Q: What does r²SCAN with spin–orbit coupling give for TlBa2SbO6 (Fm-3m) (remark: The undoped crystal's own electrons and holes change the coefficient by 10 μV/K or more up to 10¹⁹ per cm³ at 300 K, up to 10²⁰ at 600 K and up to 10²¹ at 900 K, and the second set's often at heavier doping and lower temperature too. Those values, of which some even have their sign reversed, hang on the gap, and on giving electrons and holes the same relaxation time. r2SCAN usually makes a gap too narrow. HSE06 gives these bands a gap of 1.10 eV)?
A: The ni at room temperature is 2.5e+17 cm⁻³, the ni at 600 K is 5.6e+18 cm⁻³ and the ni at 900 K is 1.9e+19 cm⁻³.

Q: What does HSE06 with spin–orbit coupling give for Ge3Si13 (P1)?
A: The ni at 600 K is 2.1e+15 cm⁻³ and the ni at 900 K is 1.4e+17 cm⁻³.

Task: estimate the HSE06 with spin–orbit coupling result for CuGaOS (P21/c).
Answer: ni at 900 K 2.3e+16 cm⁻³

Task: estimate the HSE06 with spin–orbit coupling result for WO3 (Pm-3m).
Answer: ni at 900 K 2.6e+16 cm⁻³

Q: What does r²SCAN with spin–orbit coupling give for Sc2S3 (C2/m)?
A: The ni at 600 K is 3e+14 cm⁻³ and the ni at 900 K is 4.3e+16 cm⁻³.

Q: What does r²SCAN with spin–orbit coupling give for half-Heusler TiPtSn (F-43m) (remark: The undoped crystal's own electrons and holes change the coefficient by 10 μV/K or more up to 10¹⁸ per cm³ at 600 K and up to 10¹⁹ at 900 K, and the second set's often at heavier doping and lower temperature too. Those values hang on the gap, and on giving electrons and holes the same relaxation time)?
A: The ni at 600 K is 7.6e+16 cm⁻³ and the ni at 900 K is 2.8e+18 cm⁻³.

Task: estimate the HSE06 with spin–orbit coupling result for Sb2OSe2 (C2/m).
Answer: ni at 900 K 7.9e+16 cm⁻³

Q: What does r²SCAN with spin–orbit coupling give for SrCaMg2Sn2 (P3m1) (remark: The undoped crystal's own electrons and holes change the coefficient by 10 μV/K or more up to 10²⁰ per cm³ at 300 K, up to 10²⁰ at 600 K and up to 10²⁰ at 900 K, and the second set's often at heavier doping and lower temperature too. Those values, of which some even have their sign reversed, hang on the overlap, and on giving electrons and holes the same relaxation time. r2SCAN can close a real gap. HSE06 gives these bands no gap)?
A: The ni at room temperature is 1.7e+20 cm⁻³, the ni at 600 K is 1.9e+20 cm⁻³ and the ni at 900 K is 2.2e+20 cm⁻³.